* In4P3Sb [I-42m]: PET-OMat-S (machine-learned potential) lowest optical phonon frequency at Γ (imaginary shown as negative) 57.12 cm-1
* Sr2Hf3O8 [C2/m, #12], pressure: 3 GPa: GW (G0W0 from HSE06) calculated E_gap 6.72 eV
* CdY2Ag [P4/mmm], on the lattice of MgY2Ag: PBEsol (remark: without LO-TO splitting) maximum zone-center phonon frequency (no LO-TO splitting) 144 cm-1
* WMoGe2Si2 [Amm2, #38]: PBEsol+DMFT largest long-lived d-shell local moment in the paramagnetic state 0.000 Bohr magnetons, largest instantaneous d-shell magnetic moment 1.684 Bohr magnetons, QP mass enhancement 1.034
* Al4Se3O2 [C2/m, #12]: AM05 calculated E_gap 0.00 eV
* ScGaAl2N4 [Pm, #6], biaxially strained by -1.5% in the (100) plane, cell otherwise fixed: PBEsol calculated E_gap 3.15 eV
* YPt3Ga4 [P4/mmm, #123]: HSE06 calculated E_gap 0.00 eV
* TiSiO4 (titanium orthosilicate) [I4_1md, #109]: HISS atomic volume 8.9 Å^3/atom
* TaHfSe4 [P2/m]: r2SCAN average DOS within approximately ±0.4 eV of the Fermi level 0.366 states/eV per atom
* CdHg2S3 [I-4m2, #119]: PET-OMAD-S (machine-learned potential) atomic volume 25.1 Å^3/atom
* NaAuSnSe2 [P2/c, #13]: MACE-MPA-0 (machine-learned potential) Hill-averaged shear modulus GH 7.48 GPa, VRH-averaged elastic modulus E 19.51 GPa, Hill-averaged Poisson ratio 0.305, polycrystalline longitudinal elastic wave velocity vl 2.138 km s⁻¹, polycrystalline transverse sound velocity 1.132 km s⁻¹, θD^el 123.7 K
* SrYAg2 [P4/mmm]: optB88-vdW (ρλ)_c 13.70 10⁻¹⁶ Ω m²